DFT results

With r²SCAN+rVV10, we obtain for the reaction N-AlMe2* + NH2 → N-AlMe(NH2)* + Me (ligand's substitution by a radical; following N-H* + AlMe3 → N-AlMe2* + CH4; the grafted Al is bonded to one N and one NH2 of the surface) on AlN (10-10) surface, NH2:Al = 1:1 and H:N = 1:1 in the top layer, NH2 on Al and H on N (A = 0.93 nm² per surface cell) a R(Al-N) in the transition-state geometry, new bond of 1.90 Å, a TS bond length of the Al–C bond that is cleaved of 2.81 Å and a lower bound on the imaginary frequency of the transition state of 194 cm^-1.